Simulation summary

[LDA] magnesium zinc oxide (MgZn2O3) in P-3m1 (remark: doubtful: it includes the strain energy of another functional's geometry): energy difference ΔE with respect to the Imm2 phase = 23.25 meV/atom